Q: What does r²SCAN+rVV10 give for a two-dimensional crystal of GeAs₂Te₄ (R3̄m, rhombohedral) (2 layers thick)?
A: The ionization potential is 4.8 eV.

Task: estimate the HSE12 result for a two-dimensional crystal of ZrSe₂Cl₂ (C2/m, monoclinic) (number of layers: 1).
Answer: ionization potential 6.7 eV

Task: estimate the r2SCAN result for the (001) surface of MgMnF4 (C2/c) (3.6 Å film).
Answer: ionization potential 6.4 eV

Task: estimate the r2SCAN result for dipotassium trisulfide(100) surface (Cmc2₁, orthorhombic) (14.3 Å thick).
Answer: ionization potential 4.9 eV